DFT results

HSE03+SOC predicts that Sn2HgS3(1 0 0) (I4/mmm) (slab thickness = 7.9 Å) (remark: doubtful: this k-mesh is coarse for a metal) has an EA of 3.42 eV.
HSE06+D3(BJ) gives Mg4Se2IBr3 (Cm) (remark: doubtful: it includes the strain energy of another functional's geometry) an E_mix (ref. Mg2SeI2 and Mg2SeBr2, both P-3m1) of 3.645 meV per atom.
rVV10 predicts that Y substituting for Ta in Hf2TaS4Se2 (P3m1) (1 in 4) has an a of 3.679 Å, a cell length c of 17.90 Å, a doped-site bond distance d_avg, averaged over the 6 nearest neighbours of 2.749 Å and a volume change per atom of 2.492 %.
DFT (PBEsol) predicts that NaNpCO5(1 0 0) (Pmn21) (slab thickness = 9.7 Å) has a net magnetization of 0.25 Bohr magnetons per atom.
rVV10 predicts that AlBr4 (P-1) has a calculated largest energy gap near the Fermi level of 1.845 eV and a calculated energy of the lowest unoccupied state relative to the highest occupied state of 1.845 eV.
DFT (r2SCAN) gives RhPd4Ni4(1 0 0) (I4/mmm) (slab thickness = 7.9 Å) a mean nearest-neighbour distance of 2.494 Å, a film thickness t from the outermost nuclear positions of 6.738 Å and a shortest interatomic contact of 2.408 Å.
DFT (r2SCAN) gives a Na-on-Ti substitution in D019 Ti3In (P63/mmc) (doped with 8.33% sodium) an a of 5.945 Å, a cell length c of 4.803 Å, a doped-site bond distance d_avg, averaged over the 12 nearest neighbours of 2.985 Å and a volume change per atom of 2.037 %.
r2SCAN+rVV10 predicts that a neutral Sb-on-Si antisite in Ni9SiSb2 (P4/mmm) (48-atom cell, from the pure elements) has a formation energy of 1.48 eV.
DFT (PBEsol) predicts that AuAg5Zn6 (P-1) has an a of 4.568 Å, a cell parameter along the b axis of 5.906 Å and a cell length c of 7.693 Å.
DFT (PBEsol) gives Ti6Ga2C(1 1 1) (Fm-3m) (slab thickness = 9.4 Å) a D(E) averaged from about 0.2 eV below to about 0.2 eV above E_F of 1.269 states/eV per atom, a near-E_F spin polarization of 17.97 % and a largest local magnetic moment (spin contribution) of 0.420 Bohr magnetons.
DFT (r2SCAN) predicts that the (110) surface of Zr2TiNbN4 (P4mm) (11.1 Å film) has a D(E) averaged from about 0.2 eV below to about 0.2 eV above E_F of 0.359 states/eV per atom.
DFT (PBEsol) predicts that a neutral La-on-Au antisite (4-fold site) in La2Au3ZnGa4 (P-4m2) (30-site supercell) has a D(E) averaged from about 0.4 eV below to about 0.4 eV above E_F of 0.464 states/eV per atom.